Calculated properties

compound & symmetry & system & functional & remark & result & measured \\
\hline
MgAg$_6$Al$_2$ & Immm, #71 & - & r²SCAN & - & magnetic moment 0.00 μ_B/atom & - \\
NiCr$_3$Ru$_4$(BO$_3$)$_8$ & R-3, #148 & species: H2 & r²SCAN & - & energy released on H$_2$ uptake 1.84 eV per molecule; first-step gravimetric H$_2$ capacity 0.19 % & - \\
MgRhSi & Pnma, #62 & - & r²SCAN & - & density 5.62 g/cc; E$_{hull}$ (compound itself excluded from the hull) -67 meV per atom; atomization energy per atom 4.69 eV/atom; DOS at the Fermi level 0.37 per eV per atom & - \\
KBa$_6$GdZr$_2$Ti$_6$O$_{24}$ & Cm, #8 & - & r²SCAN & - & mean atomic volume 13.3 Å^3/atom & - \\
Ni$_7$PtGa$_{16}$S$_{32}$ & Cm, #8 & - & r²SCAN+rVV10 & - & modulus of rigidity (G) 27 GPa; E 67 GPa & - \\
Ba$_2$InNb$_3$O$_{10}$ & Amm2, #38 & - & r²SCAN & - & density 5.53 g/cc; atomization energy per atom 6.27 eV/atom & - \\
Ti$_4$Au$_4$N$_3$ & R-3m, #166 & (0001) surface & r²SCAN & - & work function Φ 4.88 eV & - \\
TiO$_2$ & P321, #150 & - & r²SCAN & - & density 4.32 g/cc; E$_{hull}$ (compound itself excluded from the hull) 37 meV per atom; atomization energy per atom 6.74 eV/atom & TiO2 (phase not stated): density = 4.26 g/cm³, cohesive energy = 6.59 eV per atom (atomization enthalpy at 298 K, from measured heats, thermochemical cycle) \\
HfSi$_{23}$O$_{48}$ & C2/m, #12 & - & r²SCAN0 & - & magnetic moment 0.00 μ_B/atom & - \\
HfZr3Fe6Al2 & P3m1 & - & r²SCAN & - & formation energy from the elements -0.32 eV/atom & - \\
PdCu$_{47}$Ge$_6$ & P1, #1 & (001) surface & the study of adsorption in HSE06 (starting from r²SCAN's structures) & on one of two sides that nearly tie & hybrid-DFT (HSE06) adsorption energy for *H -0.36 eV; atomic hydrogen adsorption energy minus CO adsorption energy with the HSE06 hybrid functional 0.53 eV & - \\
KGaTe$_2$ & I4/mcm, #140 & - & HSE & - & calculated band-gap energy 1.47 eV & - \\
Zr$_2$Ru$_3$OsSi$_2$ & Pn-3m, #224 & - & r²SCAN & - & formation energy from the elements -0.71 eV/atom & - \\
Co12[BO(OH)2](OH)23 & P1 & - & r²SCAN+U+rVV10 & - & density 3.04 g/cc; E$_{hull}$ (compound itself excluded from the hull) 44 meV per atom & - \\
(NH$_4$)$_3$KSn$_4$F$_{12}$ & P1, #1 & - & r²SCAN & - & formation energy from the elements -1.61 eV/atom & - \\
AgBiI$_4$ & P4$_1$22, #91 & - & r²SCAN+rVV10 & - & magnetic moment 0.00 μ_B/atom & - \\
orthorhombic perovskite ScAlO$_3$ & - & (112) surface & r²SCAN & - & surface energy per unit area 1.67 J m-2 & - \\
Y2Si2O7 & P21/m & (101) surface & r²SCAN & - & surface energy per unit area 1.10 J m-2 & - \\
ordered Ba$_{0.5}$Sr$_{0.5}$O$_2$ & C2/m, #12 & - & HSE & - & calculated direct gap E$_g$^dir 4.71 eV & - \\
Na18Ca2Mg20RhBi19 & P4 & - & r²SCAN+rVV10 & the magnetic order is undecided & maximum on-site magnetic moment 0.14 Bohr magnetons; saturation magnetic polarisation J$_s$ 0.01 T; Fermi-level spin polarization magnitude 96 % & - \\
Th3SiC & Cmcm & - & GGA-PBEsol & - & compression modulus 93 GPa & - \\
HfNbC$_2$ & P4/mmm, #123 & - & r²SCAN & - & density 10.38 g/cc; E$_{hull}$ (compound itself excluded from the hull) 16 meV per atom; atomization energy per atom 7.87 eV/atom; DOS at the Fermi level 0.29 per eV per atom & - \\
ordered Na$_{0.5}$Li$_{0.5}$Hf$_{0.5}$Zr$_{1.5}$N$_3$ & P3$_1$12, #151 & (2-1-13) surface & GGA-PBEsol & - & surface energy per unit area 1.33 J m-2 & - \\
Ir$_2$SnSb$_2$ & P6$_3$/mmc, #194 & (0001) surface & learned potential, on a structure that it relaxed and DFT didn't & - & CO adsorption energy from a machine learning potential (structure relaxed with that potential, not DFT) -0.83 eV & - \\
Sr4Pt & Cmce & (010) surface & RPBE & - & RPBE ΔE$_{ads}$(*H) -0.44 eV; E$_{ads}$ of CO (RPBE) -0.32 eV; RPBE adsorption energy difference ΔE_H − ΔE_CO -0.12 eV & - \\
Co2ScO2(BO3) & Pbam & - & r²SCAN & the magnetic order is undecided & maximum on-site magnetic moment 2.57 Bohr magnetons; saturation magnetic polarisation J$_s$ 0.00 T; min(E$_{non}$-FM) − E$_{FM}$ -20 meV per magnetic atom & - \\
Hf3PdAl2 & Fd-3m & - & r²SCAN & - & formation energy from the elements -0.56 eV/atom & - \\
BaLa$_2$IrPdPt & Cmcm, #63 & - & r²SCAN+rVV10 & - & mean atomic volume 25.9 Å^3/atom & - \\
Cs$_2$As$_6$Te & P-1, #2 & - & r²SCAN+rVV10 & - & mean atomic volume 36.7 Å^3/atom & - \\
PbLa$_7$GaAl$_7$O$_{24}$ & R3, #146 & - & a fit to the RPA's screening (on r²SCAN's bands) & - & inverse screening length 1.45 Å⁻¹ & - \\
ordered Fe$_5$Ga$_{0.5}$Al$_{2.5}$ & I422, #97 & - & r²SCAN & the magnetic order is undecided & maximum on-site magnetic moment 2.68 Bohr magnetons; saturation magnetic polarisation J$_s$ 1.37 T; Fermi-level spin polarization magnitude 34 %; min(E$_{non}$-FM) − E$_{FM}$ 3 meV per magnetic atom & - \\
Zn$_7$BeTeSe$_7$ & R3m, #160 & - & r²SCAN & - & magnetic moment 0.00 μ_B/atom & - \\